First-principles data

At the RPBE on rescaled rev-vdW-DF2 geometries level, outward diffusion of S at the Si/Ti-terminated C54-TiSi2(131) surface (axes a < b < c, 1.4 S atoms/nm², from its most stable site 2.15 to 4.3 Å deep to that on the surface) (remark: not checked against measurements; a host atom moved far off its site; metastable, as a structure with a displaced host atom lies over 1 eV lower; a lower minimum on the inner side makes the barrier from there higher; the saddle leads to a state with a displaced host atom; not the effective barrier, as the route passes a lower minimum that would trap the atom) shows an ETS − EIS without zero-point energy of 0.28 eV.
According to r²SCAN+rVV10 on rescaled rev-vdW-DF2 geometries, outward hopping of O at the Al termination of Al3Ta(110) (O coverage 4.3 nm⁻² (3 per cell), least strongly bound atom, lowest-energy site at depth 2.15–5 Å → lowest-energy subsurface site at depth ≤ 2.15 Å, others stay on the surface) (remark: not checked against measurements; not the effective barrier, as the route passes a lower minimum that would trap the atom) has an ETS − EIS without zero-point energy of 0.39 eV.
According to BEEF-vdW on rescaled rev-vdW-DF2 geometries, near-surface Si migration away from the bulk at Al-terminated θ-CuAl2(001) (Si coverage 1.4 nm⁻², outward, lowest-energy site at 2.15–5 Å depth → lowest-energy surface site) (remark: not checked against measurements; metastable, as a structure with a displaced host atom lies lower; a lower minimum on the inner side makes the barrier from there higher; the saddle leads to a state with a displaced host atom; not the effective barrier, as the route passes a lower minimum that would trap the atom) has an ETS − EIS without zero-point energy of 0.23 eV.
According to r²SCAN+rVV10 on rescaled rev-vdW-DF2 geometries, outward diffusion of C at the Al-terminated NiAl(100) surface (1.5 C atoms/nm², from its most stable site 2.15 to 4.3 Å deep to that up to 2.15 Å deep) (remark: not checked against measurements; not the effective barrier, as the route passes a lower minimum that would trap the atom) has an ETS − EIS without zero-point energy of 0.07 eV.
According to RPBE on rescaled rev-vdW-DF2 geometries, inward diffusion of S at the Si-terminated MnP-type RhSi(011) surface (axes b < a < c, 1.3 S atoms/nm², from its most stable site up to 2.15 Å deep to that 2.15 to 4.3 Å deep) (remark: not checked against measurements; metastable, as a structure with a displaced host atom lies over 1 eV lower; a whole plane shifted sideways, so it may depend on the slab's size; a lower route may have been missed; the saddle leads to a state with a displaced host atom; not the effective barrier, as the route passes a lower minimum that would trap the atom) has an ETS − EIS without zero-point energy of 1.65 eV.
At the r²SCAN+rVV10 on rescaled rev-vdW-DF2 geometries level, P in-diffusion at Co/Si-terminated CoSi2(110) (1.2 P/nm², most stable site at depth ≤ 2.15 Å → most stable site at 2.15–4.3 Å depth) (remark: not checked against measurements; the saddle leads to a state with a displaced host atom; not the effective barrier, as the route passes a lower minimum that would trap the atom) shows an ETS − EIS without zero-point energy of 0.13 eV.
At the RPBE on rescaled rev-vdW-DF2 geometries level, outward diffusion of N at the Sc-terminated ScSi(010) surface (axes c < a < b, the most weakly bound atom of an adsorbed layer of 5.2 N atoms/nm² (3 per cell), with the others left on the surface, from its most stable site up to 2.15 Å deep to that on the surface) (remark: not checked against measurements; a lower route may have been missed; not the effective barrier, as the route passes a lower minimum that would trap the atom) shows an ETS − EIS without zero-point energy of 0.08 eV.
According to r²SCAN+rVV10 on rescaled rev-vdW-DF2 geometries, diffusion of subsurface P toward the Si/Ti-terminated TiSi(210) surface (axes b < c < a, 1.0 P atoms/nm², from its most stable site up to 2.15 Å deep to that on the surface) (remark: not checked against measurements; metastable, as a structure with a displaced host atom lies over 1 eV lower; a lower route may have been missed; the saddle leads to a state with a displaced host atom; not the effective barrier, as the route passes a lower minimum that would trap the atom) has an ETS − EIS without zero-point energy of 0.21 eV.
At the BEEF-vdW on rescaled rev-vdW-DF2 geometries level, hydrogen in-diffusion at the stepped Ir(211) surface (weakest-bound of 11 H adatoms per supercell (15.1 atoms/nm²), from its preferred subsurface site in the top 2.15 Å to its preferred site 2.15 to 4.3 Å below the surface, others still adsorbed) (remark: not checked against measurements; not the effective barrier, as the route passes a lower minimum that would trap the atom) shows an ETS − EIS without zero-point energy of 0.35 eV.
At the rev-vdW-DF2 level, outward diffusion of O at the Ru/Si-terminated CsCl-type RuSi(110) surface (the most weakly bound atom of an adsorbed layer of 9.6 O atoms/nm² (7 per cell), with the others left on the surface, from its most stable site up to 2.15 Å deep to that on the surface) (remark: not checked against measurements; the layer reconstructs the surface, and other reconstructions may be lower; a whole plane shifted sideways, so it may depend on the slab's size; metastable, as a structure with another adatom moved lies lower; the saddle leads to a state with another adatom moved; not the effective barrier, as the route passes a lower minimum that would trap the atom) shows an ETS − EIS without zero-point energy of 0.41 eV.
According to r²SCAN+rVV10 on rescaled rev-vdW-DF2 geometries, inward diffusion of F at the Si-terminated (10-11) facet of the hexagonal phase of MoSi2 (θ_F = 9.8 nm⁻² (7 atoms/cell), least-bound adatom, IS: lowest on-surface minimum, FS: lowest subsurface minimum at depth ≤ 2.15 Å, rest of the adlayer still adsorbed) (remark: not checked against measurements; metastable, as a structure with a displaced host atom lies lower; a whole plane shifted sideways, so it may depend on the slab's size; the saddle leads to a state with another adatom moved; not the effective barrier, as the route passes a lower minimum that would trap the atom) has an ETS − EIS without zero-point energy of 4.19 eV.
At the BEEF-vdW on rescaled rev-vdW-DF2 geometries level, hydrogen in-diffusion at the Ni-terminated δ-Ni2Si(100) surface (b < a < c setting, least strongly bound atom of a 9.6 nm⁻² H adlayer (5/cell), the rest staying adsorbed, lowest-energy site ≤ 2.15 Å deep → lowest-energy site 2.15–4.3 Å deep) (remark: not checked against measurements; not the effective barrier, as the route passes a lower minimum that would trap the atom) shows an ETS − EIS without zero-point energy of 0.62 eV.
According to rev-vdW-DF2, N in-diffusion at Si-terminated tetragonal WSi2(112) (1.2 N/nm², most stable site at depth ≤ 2.15 Å → most stable site at 2.15–4.3 Å depth) (remark: not checked against measurements; not the effective barrier, as the route passes a lower minimum that would trap the atom) has an ETS − EIS without zero-point energy of 1.24 eV.
At the r²SCAN+rVV10 on rescaled rev-vdW-DF2 geometries level, outward diffusion of O at the Al-terminated Al3Ti(110) surface (the most weakly bound atom of an adsorbed layer of 10.0 O atoms/nm² (7 per cell), with the others left on the surface, from its most stable site 2.15 to 5 Å deep to that up to 2.15 Å deep) (remark: not checked against measurements; the layer reconstructs the surface, and other reconstructions may be lower; not the effective barrier, as the route passes a lower minimum that would trap the atom) shows an ETS − EIS without zero-point energy of 0.09 eV.
At the RPBE on rescaled rev-vdW-DF2 geometries level, outward hopping of O at the Si termination of TaSi2(10-12) (O coverage 4.9 nm⁻² (5 per cell), least strongly bound atom, lowest-energy site at depth 2.15–4.3 Å → lowest-energy subsurface site at depth ≤ 2.15 Å, others stay on the surface) (remark: not checked against measurements; not the effective barrier, as the route passes a lower minimum that would trap the atom) shows an ETS − EIS without zero-point energy of 0.26 eV.